Simulation summary

Ba1 Co1 La8 O26 Si6 [P1, #1] / r2SCAN+U / magnetisation: 0.060 T